Calculated properties

compound	space group	system	method	remark	result
Cl substituting for Mo at the coincidence interface of tetragonal MoSi2(110) with β-Si3N4(0001)	-	1 solute per 0.53 nm², 3:1 surface unit cell match, twist angle 29.9°, Si3N4 strain 3.1% and 2.8%	DFT (PBEsol)	the same calculation in r2SCAN missed its lab check; an idealized interface, with no sites tried inside the Si3N4; the fracture surfaces are metastable	free-surface minus interface segregation energy per solute atom (Rice-Wang, negative = embrittling), with the solute on the MoSi2 fracture surface -1.23 eV
TiSi	#62	C_i diffusion, fastest direction: [010], at 1 bar CH4 and 1 bar H2, dilute limit, compound formation neglected	RPBE + harmonic transition-state theory on rescaled r²SCAN geometries and vibrations	not checked against measurements; reaching this path from the most stable site may cost more	log₁₀ of the permeability Φ (atoms m⁻¹ s⁻¹) at 100 °C -27.5; log₁₀ of the permeability Φ (atoms m⁻¹ s⁻¹) at 400 °C -3.1; log₁₀ of the permeability Φ (atoms m⁻¹ s⁻¹) at 800 °C 8.6
amorphous mixed oxide of indium, gallium and zinc in the atomic proportions 1:1:2	-	nearest metal to an H on metal at interstitial H (charge -1)	LAK ΔSCF on r²SCAN geometries	not checked against measurements; a learned potential made the glass; without the cell's charged background, about 0.2 eV higher per unit of positive charge; some sites include a lasting rearrangement of the glass; most sites probably have a lower form	mean shift in Ga 2p core-electron binding energy (ΔCEBE) across 5 sites where the atom is gallium, measured from that element's average in the defect-free film -0.12 eV; minimum Ga 2p core-level shift (CLS) across 5 Ga sites, referenced to the mean Ga binding energy in the defect-free film -0.36 eV; Ga 2p core-level binding energy shift relative to the Ga average in the defect-free film (maximum over 5 sites where the atom is Ga) 0.18 eV; mean shift in Zn 2p core-electron binding energy (ΔCEBE) across 14 sites where the atom is zinc, measured from that element's average in the defect-free film 0.04 eV; minimum Zn 2p core-level shift (CLS) across 14 Zn sites, referenced to the mean Zn binding energy in the defect-free film -0.19 eV; Zn 2p core-level binding energy shift relative to the Zn average in the defect-free film (maximum over 14 sites where the atom is Zn) 0.73 eV
Si–O bond cleavage in Si(OSiH3)3-OH (a cluster model of SiO2) by HF together with H3O⁺ in aqueous solution	-	reactants plus 3 explicit H2O, preformed etchant complex conc. 1 M, associative mechanism	DLPNO-CCSD(T)/CBS//B3LYP-D4 plus ωB97M-V/SMD solvation	this method missed its lab check	Gibbs free energy barrier at 25 °C (largest rise from the reactants or any preceding minimum) 82.5 kJ mol⁻¹; decadic logarithm of the Eyring–Polanyi rate per bond in s⁻¹ at 25 °C with the pre-formed etchant complex at 1 mol dm⁻³ -1.7
beta-Si3N4	#176	oxygen at the nitrogen position, nitrogen site having 3 silicon neighbours, mean distance 1.74 Å, excess of spin-up over spin-down worth 1 μB at charge -2 and 0 μB at charge -3, charge -3 relaxed to a metastable form	DD-r²SCAN	it has rearranged away from the named sites; one charge is never the lowest (negative U); such barriers missed their lab check, and real ones can be far lower	ΔEb for electron capture, q = -2 (classical, from potential energy curves along the configuration coordinate) 0.00 eV; electron capture barrier from Marcus theory (initial charge state -2) 0.00 eV
Si(001)-2×1 surface without adsorbates	-	band of the bend of SiH bonded to three Si (2 modes per cell) at the reacting site after the step SiHCl3(g) → SiCl3* + H* (at the two atoms of one dimer (bare Si and bare Si)), cell covering 2.4 square nanometres	rev-vdW-DF2	the product may have lower forms	harmonic freq. (intensity-weighted avg.) 591 cm⁻¹
the gas-phase reaction [GaI]2 → 2 GaI	-	-	CCSD(T)//PBE0-D3(BJ)	-	dissociation enthalpy (T = 298 K) 64.8 kJ mol⁻¹
single H adatom on the Rh(111) surface	-	-	transition-state theory on RPBE with PBEsol's prefactor	the same calculation in r2SCAN+rVV10 missed its lab check on barriers; only a scale, as the barrier is under 3 kT	k_hop per path along the easiest direction (T = 250 °C) 1.5e+12 s⁻¹; k_hop per path along the easiest direction (T = 400 °C) 2.5e+12 s⁻¹
loss of H⁻ from WH6 on gas-phase electron attachment to leave neutral WH5	-	-	ωB97M-V//ωB97X-D3(BJ)	not checked against measurements	thermochemical threshold Eth(0 K) 1.93 eV
AuAl	#11	chlorine at the aluminum position, Al site at Wyckoff position 2e, nearest neighbor is Au at 2.59 Å, cell angle β = 92°	DFT (r2SCAN)	may depend on the cell's size	relaxation volume in a 240-site supercell 11.8 Å^3; distance from the point-defect atom to the closest aluminum atom 2.49 angstrom; Δr(Cl), displacement of the defect atom from the site centre 0.55 angstrom; Bader net charge of the chlorine atom forming the defect -0.77 e
4H-SiC	#186	arsenic at the silicon position paired with oxygen at the carbon position, minimum-energy configuration at every charge state	hybrid DFT (HSE06)	the pair may not be bound; a charge isn't stable at this strain; not checked against measurements	change in defect formation energy at +2% biaxial strain in the (001) plane for charge state +3, with the Fermi level at the VBM 224 meV; change in defect formation energy at -1% strain under uniaxial stress along [100] for charge state +3, most favorable orientation, Fermi level at the VBM 206 meV; change in defect formation energy at +1% strain under uniaxial stress along [100] for charge state +3, most favorable orientation, Fermi level at the VBM 102 meV
amorphous WO3 with 4.1 OH per nm² (a model of tungsten's native oxide)	-	MoO2Cl2 adsorbed on a full inhibitor layer of (dimethylamino)trimethylsilane (bound by SiMe3(NMe2) + H* → SiC3H9* + C2H7N; 2.7 per nm²), less one molecule per cell,, 1.46 nm² cell	transition-state theory on optB88-vdW//r²SCAN+rVV10	not checked against measurements; one patch of a glass that a learned potential made; with estimated vibrations	activation energy of non-dissociative desorption at 400 °C (Arrhenius) 0.81 eV; base-10 logarithm of the rate constant for desorption of the intact molecule in s⁻¹ at 250 °C 10.2; base-10 logarithm of the rate constant for desorption of the intact molecule in s⁻¹ at 400 °C 12.0; base-10 logarithm of the rate constant for desorption of the intact molecule in s⁻¹ at 550 °C 13.1
Ni5Al3	#65	Al-rich by 0.2 at.%, lattice parameter a smaller than b	PBEsol + dilute-defect thermodynamics	the same calculation in r2SCAN missed its lab check on diffusion in compounds; a lower form of the defect may exist	Q_eff ∥ c (300 °C, Ni antisite-vacancy pair, formation + migration) 4.24 eV
bimolecular oxidative-addition reaction between PtCl2(CO)(g) and H2(g) producing PtH2Cl2(CO)(g)	-	-	PW6B95-D3(BJ)//ωB97X-D3(BJ)	the same calculation in ωB97M-V missed its lab check on transition metals' reaction enthalpies; a species has a lower, rearranged form	298 K reaction enthalpy -1.2 kJ mol⁻¹
Ru	#194	(10-11) cleavage, cleaved between atomic layers spaced 1.71 Å apart	DFT (r2SCAN)	-	rigid-body separation energy E_sep at a crack opening of 0.15 Å 0.213 J m⁻²; rigid-body separation energy E_sep at a crack opening of 0.3 Å 0.721 J m⁻²; rigid-body separation energy E_sep at a crack opening of 0.45 Å 1.367 J m⁻²; rigid-body separation energy E_sep at a crack opening of 0.52 Å 1.686 J m⁻²; rigid-body separation energy E_sep at a crack opening of 0.6 Å 2.050 J m⁻²; rigid-body separation energy E_sep at a crack opening of 0.8 Å 2.923 J m⁻²
amorphous InGaZnO4 of low density (5.53 g/cm³)	-	O atom (bonded to 1 Ga and 2 Zn; 3.69 Å from the defect) at an O vacancy (charge 0; the missing O was bonded to 2 Ga and 2 Zn; nearest metals Ga at 1.2 Å, Zn at 1.8 Å, Zn at 1.9 Å, Ga at 2.6 Å and Ga at 2.9 Å)	DFT (r2SCAN)	such values missed their lab check; a learned potential made the glass	C_Q(¹⁷O) 5.14 MHz; quadrupole asymmetry parameter η 0.86
BaRh3Pb6	Cmcm	r2SCAN structure, axes c < a < b	DFT (r2SCAN)	-	Sharvin conductance per unit area through the (111) plane 0.391 ×10¹⁵ S/m²
bare platinum(111) versus amorphous HfO2, OH coverage 6.7 nm⁻²	-	initial uptake of MoO2Cl2 after the inhibitor (dimethylamino)trimethylsilane (100 Pa; a full layer wherever it stays), 10 Pa precursor partial pressure	transition-state theory on optB88-vdW//r²SCAN+rVV10 (no better than guessing on published processes)	r2SCAN+rVV10 missed its lab check on sticking probabilities; first steps on ideal surfaces, not a film's selectivity; one patch of a glass that a learned potential made; the limits are for a further step that takes 1 s or no time; this approach missed its lab check on selectivity; uptake on Pt(111) may be too high	lower limit of log_10[R_uptake(Pt(111))/R_uptake(HfO2)] at 250 °C -7.6; upper limit of the common logarithm of the uptake rate on Pt(111) divided by that on HfO2, 250 °C 2.3
gaseous AlMe2(iPr)	-	name: isopropyldimethylaluminium	binary-encounter-Bethe (BEB) theory on Hartree-Fock orbitals with an ωB97M-V threshold	not checked against measurements	total electron impact ionisation cross-section at 10 eV 0.215 Å²; total electron impact ionisation cross-section at 12 eV 0.757 Å²; total electron impact ionisation cross-section at 15 eV 2.29 Å²; total electron impact ionisation cross-section at 20 eV 6.49 Å²; total electron impact ionisation cross-section at 30 eV 12.3 Å²; total electron impact ionisation cross-section at 50 eV 16.8 Å²
α-quartz SiO2	#154	hafnium at the silicon position paired with hydrogen at an interstitial site, M_tot = 1 μ_B at q = 0, M_tot = 0 μ_B at q = -1, metastable state at q = 0	hybrid DFT (HSE06)	one charge is never the lowest (negative U)	trap level Et − Ev (0/−) 3.95 eV; trap depth Ec − Et (0/−) 3.87 eV
SiO* on Si-terminated CoSi2(111)	-	-	optB88-vdW//rev-vdW-DF2	the same calculation in rev-vdW-DF2 missed its lab check	E_ads (negative if bound) -2.36 eV; formation energy referenced to gas-phase H2O, SiH4 and H2 -1.13 eV
HCO* dissociation to CO* + H* on the CoAl(110) surface exposing both Al and Co	-	-	rev-vdW-DF2	this method missed its lab check; the saddle is mainly another motion than the bond's breaking	activation barrier relative to the adsorbed reactant 0.62 eV
aqueous conversion of [Bi(C3H4N2)(OH)(H2O)5]²⁺ (distorted pentagonal bipyramidal, singlet, ligand bound by 1 ring N, protonated at ring N) to [Bi(C3H4N2)(OH)(H2O)4]²⁺ (pentagonal pyramidal, singlet, ligand bound by 1 ring N, protonated at ring N)	-	balanced by liquid water; ligand, in any protonation state: imidazole	LC-ωPBE-D3(BJ)/SMD//B3LYP-D4 with no outer waters	not checked against measurements	standard Gibbs energy change at 25 °C -11.9 kJ mol⁻¹
polar o-phase (Pca21) HfO2 (101) film with 8 layers of metal ions and vacuum on both sides	-	polar axis ∥ c, biaxial strain ε = -3%, 1 × (OH⁻ on the +P face, H⁺ on the −P face) added per 34 Å² surface cell	r²SCAN+rVV10	not checked against measurements	γ_surf (mean of both faces, relative to the equally strained crystal and free H2O at 0 K) 1.4 J m⁻²; energy relative to the bulk monoclinic (P21/c) phase without strain and free H2O at 0 K 511.8 meV per cation; E_rel of the parent bulk at equal strain (ref. unstrained bulk m-phase, P21/c) 128.6 meV per cation
the gas-phase reaction Sc(Me-amd)Cp2 → Sc(CH3NC(CH2)NCH3)Cp + CpH	-	Me-amd: N,N'-dimethylacetamidinate	CCSD(T)//PBE0-D3(BJ)	not checked against measurements	ΔH_298K of reaction 301.4 kJ mol⁻¹
wurtzite Al0.75Sc0.25N with 8.33% B on the cation sublattice	-	(0001) film, +3% biaxial strain, Al32Sc12B4N48 SQS cell, homogeneous polarization switching via the h-BN-like structure	r²SCAN+rVV10	-	V‡ per cation site 20.81 Å^3; ratio of lattice constants c/a at the transition state 1.334; calculated E_gap (at the transition state) 2.0 eV
initially bare AlN(10-10), after adsorbing 4.3 H per nm²	-	0.93 nm² cell	r²SCAN+rVV10	from a provisional projection	bond-averaged H-Al ICOHP for added H atoms with Al coordination number 1 -5.64 eV; average H–Al ICOBI of added H atoms coordinated to 1 Al 0.83
scission of chemisorbed PF3 into adsorbed PF2 and adsorbed F on CsCl-type RuSi(110) with Ru/Si termination	-	-	harmonic transition-state theory on rev-vdW-DF2	this method missed its lab check on barriers	log10 k_fwd (s⁻¹) at 200 °C 0.7; log10 k_fwd (s⁻¹) at 300 °C 2.8; log10 k_fwd (s⁻¹) at 400 °C 4.3; log₁₀(k_−1/s⁻¹), reverse step, per site with θ = 1 for each reacting adsorbate, T = 300 °C 2.7; log10 of the reactive sticking coefficient at 300 °C -0.9
HfCl4 on GaN(0001) with the top Ga atoms 75% NH2- and 25% NH3-covered	-	molecular adsorption, coverage 0.95 nm⁻²	r²SCAN+rVV10	not checked against measurements; the slab has an unscreened polarization field	adsorption energy E_ads (negative = exothermic) -1.66 eV
the gas-phase dissociative ionization e⁻ + RhCl(OH) → Rh(OH) + Cl⁺ + 2 e⁻	-	-	ωB97M-V//ωB97X-D3(BJ)	not checked against measurements	thermochemical threshold Eth(0 K) 16.41 eV
the gas-phase reaction AlH2(MeCp) → AlH + cyclo[C(CH3)CHCH2CHCH]	-	-	rev-vdW-DF2//PBE0-D3(BJ)	the same calculation in ωB97M-V missed its lab check on main-group barriers; the saddle lies below the separated products; a bond opens before this saddle, over an unknown barrier	activation enthalpy of an individual reaction step at 298 K 182.7 kJ mol⁻¹
clean RuAl(110) slab	-	C atom (in C4H12N2Si; bonded to 3 H and N; one of 4 alike) of reacted SiH2(NMe2)2 (split into C4H12N2Si (on Al and Ru) and 2 × H (on Ru)), adsorbed at an areal density of 1.00/nm²	PBEsol ΔSCF on r²SCAN+rVV10 geometries	its lab check passed, but had no case like this; other products may be lower; the hole is probably overscreened in this small cell; a charge-transfer final state, so the main line may lie higher	C 1s core-level binding energy relative to EF (calibrated against one experimental peak) 285.74 eV